LaTe2I2, ultrathin sheet by r2SCAN+SOC (remark: doubtful: it includes the strain energy of another functional's geometry) -> formation enthalpy -1.3 eV/atom